Q: What does DFT (PBEsol) give for NiAu [C2/m]?
A: The net magnetization is 0.17 Bohr magnetons per atom.